With hybrid DFT (HSE06), we obtain for rhombohedral ordered Mg0.25Cd0.75S (R-3m, #166) a theoretical energy gap of 1.68 eV. Calculations on Sc3PtAu2 (P4/mmm) with DFT (PBEsol) yield a ΔE_f of -0.95 eV per atom. Calculations on MgVO2 (C2/m) with DFT (PBEsol) yield a magnetization M of 0.00 Bohr magnetons per atom. Calculations on tetragonal CaPd2SiP (I4mm, #107) (ε_[100] = -1%, uniaxial) with DFT (r2SCAN) yield a DOS within ~0.2 eV of E_F of 0.417 states/eV per atom, a strain energy E_s of 0.768 meV/atom and a uniaxial stress (tension positive) of -1.367 GPa. Calculations on cubic He (helium) (Im-3m, #229) (pressurized to 1.5 GPa) with HSE06+D3 (remark: doubtful: two programs disagree under rVV10) yield a cell parameter a of 2.721 Å, an average distance from each atom to its closest neighbor of 2.357 Å and an average nearest-neighbor distance at the 8-coordinate He site of 2.357 Å. Calculations on tetragonal AgInAl5 (P4/mmm, #123) (keeping the AgInGa5 lattice) with hybrid DFT (HSE06) yield a DOS within ~0.2 eV of E_F of 0.289 states/eV per atom. With DFT (r2SCAN), we obtain for rhombohedral Ag4Pb (R-3m, #166) a K_0 of 74 GPa. Calculations on rhombohedral TaMo3O8 (R-3, #148) with MS0 (remark: doubtful: it includes the strain energy of another functional's geometry) yield a ΔE_f of -2.04 eV per atom. Calculations on cubic Ni2FeAl (Fm-3m, #225) with AM05 yield a DOS within ~0.2 eV of E_F of 1.054 states/eV per atom, an average Fermi velocity of 2.707 10⁵ m/s, a spin polarization near the Fermi level of -58.23 % and a maximum spin magnetic moment on a single atom of 2.699 μ_B. Calculations on tetragonal HfNi2Zn (P4/mmm, #123) with MS0 yield an atomic volume of 13.5 Å³ per atom. With PET-OMAD-S (machine-learned potential), we obtain for tetragonal LaRuC2 (P41, #76) a K_0 of 162 GPa. With DFT (PBEsol), we obtain for Tl2AgSb (Amm2) (at 2 GPa) a theoretical energy gap of 0.00 eV.